MgLa$_4$Ag$_2$Zn [No. 166], -0.5% uniaxial strain along [0001]
functional: r²SCAN
average strain perpendicular to the loading direction: 0.129 %

A7 phosphorus [No. 166], -1% uniaxial strain along [1-100]
functional: r2SCAN+D3(BJ)
average strain perpendicular to the loading direction: 0.272 %

diiron silicide [No. 164], -1.6% uniaxial strain along [0001]
functional: PBEsol
average strain perpendicular to the loading direction: 0.369 %

VMo2TaSe8 [P3m1], +0.75% uniaxial strain along [11-20]
functional: r2SCAN+rVV10
average strain perpendicular to the loading direction: -0.167 %

Ga$_3$Al$_3$N$_4$P$_2$ [No. 156], -1.5% uniaxial strain along [11-20]
functional: r²SCAN
average strain perpendicular to the loading direction: 0.360 %

gray As [R-3m], +4.5% uniaxial strain along [11-20]
functional: r2SCAN+D3(BJ)
average strain perpendicular to the loading direction: -1.750 %

Na$_5$CuN$_2$ [No. 139], -0.5% uniaxial strain along [001]
functional: r²SCAN
average strain perpendicular to the loading direction: 0.062 %

Mg$_2$CdZn$_4$O$_7$ [No. 160], -1.5% uniaxial strain along [0001]
functional: r²SCAN
average strain perpendicular to the loading direction: 0.454 %

Ti$_3$RuZn$_2$ [No. 123], +2% uniaxial strain along [001]
functional: r²SCAN
average strain perpendicular to the loading direction: -0.642 %

NiAgGa4 [P4/mmm], -2% uniaxial strain along [001]
functional: r²SCAN
average strain perpendicular to the loading direction: 0.835 %

YPd$_5$Se [No. 123], -1.5% uniaxial strain along [001]
functional: r²SCAN
average strain perpendicular to the loading direction: 0.589 %

silver gallium sulfide [No. 156], -1.5% uniaxial strain along [11-20]
functional: HSE06
average strain perpendicular to the loading direction: 3.063 %

CaPt$_2$AlSn [No. 129], +2% uniaxial strain along [110]
functional: r²SCAN
average strain perpendicular to the loading direction: -0.833 %

Co$_2$Pt$_2$Ni$_3$ [No. 166], -3.6% uniaxial strain along [1-100]
functional: PBEsol
average strain perpendicular to the loading direction: 1.151 %

TlSe-type indium monotelluride, +1.6% uniaxial strain along [001]
functional: r²SCAN
average strain perpendicular to the loading direction: -0.414 %

ScNb$_3$C$_2$P$_2$ [No. 156], +0.5% uniaxial strain along [1-100]
functional: r²SCAN
average strain perpendicular to the loading direction: -0.123 %

β-gallium selenide, -1% uniaxial strain along [11-20]
functional: HSE06+D3
average strain perpendicular to the loading direction: 0.199 %

RhPt$_8$ [No. 139], +0.75% uniaxial strain along [001]
functional: r²SCAN
average strain perpendicular to the loading direction: -0.301 %

δ-tungsten carbide, -3% uniaxial strain along [11-20]
functional: r²SCAN
average strain perpendicular to the loading direction: 0.617 %

Cd$_4$SnSe$_5$ [No. 139], -0.75% uniaxial strain along [110]
functional: r²SCAN
average strain perpendicular to the loading direction: 0.210 %

Ca$_2$Ir$_3$As$_4$ [No. 99], +0.75% uniaxial strain along [001]
functional: r²SCAN
average strain perpendicular to the loading direction: -0.206 %

Ca$_5$Au$_4$Mg [No. 123], +2.4% uniaxial strain along [001]
functional: r²SCAN
average strain perpendicular to the loading direction: -0.785 %

Ni$_2$In$_3$ [No. 164], -1.5% uniaxial strain along [11-20]
functional: r²SCAN
average strain perpendicular to the loading direction: 0.463 %

PtAuAg2 [R-3m], -1.2% uniaxial strain along [0001]
functional: r²SCAN
average strain perpendicular to the loading direction: 0.378 %